* NiFeZr4 [I422]: DFT (r2SCAN) shear modulus G 21 GPa, E-modulus 59 GPa
* TiBeBaO4 [Cm]: DFT (r2SCAN) shear modulus G 33.5 GPa, E-modulus 87 GPa
* Pt9Gd [R-3m]: DFT (PBE) shear modulus G 73 GPa, E-modulus 196 GPa
* RuBe3 [Fm-3m]: DFT (r2SCAN) shear modulus G 70 GPa, E-modulus 185 GPa
* Pt3VMg2 [P4/mmm]: DFT (r2SCAN) shear modulus G 81 GPa, E-modulus 207 GPa
* LiSc2Al3 [R-3m]: DFT (r2SCAN) shear modulus G 57 GPa, E-modulus 137 GPa
* V2AlB2 [Cmmm], no spin: DFT (r2SCAN) shear modulus G 129 GPa, E-modulus 319 GPa
* Al15Ta2Ti3 [Fmmm]: DFT (PBE) shear modulus G 95 GPa, E-modulus 225 GPa
* rutile chromium(IV) oxide: DFT (r2SCAN) shear modulus G 125 GPa, E-modulus 321 GPa
* AlCu2S2Cl [I-4m2]: r2SCAN+rVV10 shear modulus G 26 GPa, E-modulus 70 GPa
* Ba2CaB2O6 [C2/m]: r2SCAN+rVV10 shear modulus G 37.9 GPa, E-modulus 100 GPa
* YSe2 [P21/c]: DFT (r2SCAN) shear modulus G 42 GPa, E-modulus 107 GPa
* Al2RhLi [Fm-3m]: DFT (r2SCAN) shear modulus G 66 GPa, E-modulus 169 GPa
* elpasolite AlNaRb2F6: DFT (r2SCAN) shear modulus G 29.9 GPa, E-modulus 75 GPa
* GaOs2Ta2 [R-3m]: DFT (r2SCAN) shear modulus G 119 GPa, E-modulus 310 GPa
* Bi2NiLa [P2_1/m]: DFT (r2SCAN) shear modulus G 30 GPa, E-modulus 79 GPa
* Eu2RuN2H2 [I4/mmm]: DFT (r2SCAN) shear modulus G 81 GPa, E-modulus 201 GPa
* CeBa2F8 [I4/mmm]: DFT (r2SCAN) shear modulus G 16 GPa, E-modulus 43 GPa
* Al6Ni3Si [Fmm2]: DFT (r2SCAN) shear modulus G 79 GPa, E-modulus 197 GPa
* CuSi2P3 [Cmc2_1], no spin: DFT (r2SCAN) shear modulus G 65 GPa, E-modulus 161 GPa
* Cd2Pt3O8 [C2/m]: DFT (r2SCAN) shear modulus G 44 GPa, E-modulus 119 GPa
* Al2LuLaO6 [Pmc2_1]: DFT (r2SCAN) shear modulus G 121 GPa, E-modulus 304 GPa
* Al4NiEr [Cmcm]: DFT (r2SCAN) shear modulus G 67.5 GPa, E-modulus 166 GPa
* MnCr2N [C222_1], no spin: DFT (r2SCAN) shear modulus G 142 GPa, E-modulus 368 GPa